First-principles data

NiAg2Cu3 [P2/m, #10] by SevenNet-l3i5 (machine-learned potential) -> shear modulus (Hill average) 35.65 GPa, Young's modulus (Hill average) 97.75 GPa, Poisson's ratio (Hill average) 0.371, longitudinal speed of sound in a polycrystal 4.323 km/s, transverse speed of sound in a polycrystal 1.958 km/s, elastic Debye temperature 273.8 K
BaPdO3 [R-3, #148] by DFT-PBEsol -> shear modulus (Hill average) 23.23 GPa, Young's modulus (Hill average) 64.85 GPa, elastic constant C11 151.0 GPa, elastic constant C12 117.8 GPa, elastic constant C13 76.03 GPa
Sc2In2GaN5 [C2/m, #12] by DFT-PBEsol -> shear modulus (Hill average) 117.2 GPa, Young's modulus (Hill average) 293.3 GPa, Poisson's ratio (Hill average) 0.252, longitudinal speed of sound in a polycrystal 7.266 km/s, transverse speed of sound in a polycrystal 4.186 km/s
AuInTe2 [I-42d, #122] by DFT-PBEsol -> shear modulus (Hill average) 15.93 GPa, Young's modulus (Hill average) 43.23 GPa, elastic constant C11 63.02 GPa, elastic constant C12 43.98 GPa, elastic constant C13 44.16 GPa, elastic constant C33 62.60 GPa